[HSE06] ordered LaCl1.5I1.5 in P-6, No. 174 (remark: doubtful: it includes the strain energy of another functional's geometry): ΔEf = -2.20 eV/atom
[HSE06] Heusler Co2FeGe in Fm-3m, No. 225, +1.2% uniaxial strain along [110]: theoretical VBM–CBM gap = 0.00 eV
[HSE06] Al5Ga2P4Sb3 in R3m, No. 160: V/N = 24.0 Å3/atom
[SCAN] Al8AgTi2 in P4/mmm, No. 123 (remark: doubtful: it includes the strain energy of another functional's geometry): ΔEf = -0.25 eV/atom
[r²SCAN] cubic perovskite ZnKF3, +3% biaxial strain in the (001) plane, other dimensions held: theoretical VBM–CBM gap = 4.35 eV
[PBEsol] Al3Zn3Ag2 in R32, No. 155: ΔEf = -0.04 eV/atom
[HSE06] Ti3Mo3AgCu in R3: theoretical VBM–CBM gap = 0.00 eV
[r2SCAN+rVV10] GeBi2S4 in R-3m: electron band mass = 0.24 m_e
[PBEsol] VLa2CdO6 in R-3, No. 148, on the lattice of MgLa2VO6: density of states within about 0.2 eV of the Fermi energy = 0.479 states/eV per atom, DOS spin polarization near EF = 100 %, largest on-site spin moment = 0.752 μB
[r²SCAN] AlCuV2 in P4/mmm, No. 123: in-plane ρ0 × λ (⊥ c) = 6.721 10⁻¹⁶ Ω m², product of resistivity and electron mean free path along the c direction = 15.93 10⁻¹⁶ Ω m²
[r2SCAN+D3(BJ)] MgAg2SiS4 in I-42m, at 1 GPa: V/N = 21.0 Å3/atom
[r²SCAN] SrH2PbO2BrCl in Cm, No. 8, +3% uniaxial strain along [100], other dimensions held: E_strain = 2.442 meV atom⁻¹, longitudinal stress in uniaxial tension (+) or compression (−) = 1.316 GPa
[GW (G₀W₀@r2SCAN)] Mg2CdS2Se in R3m, No. 160: theoretical VBM–CBM gap = 3.00 eV
[PBEsol+SOC] MnIrCaSi2 in I-4m2, No. 119: net magnetic moment μ = 0.50 μB/atom
[vdW-DF2] RhSc3S6 in R-3: electron band mass = 0.96 m_e
[HSE06] BaIr2Sn2 in I4/mmm: theoretical VBM–CBM gap = 0.00 eV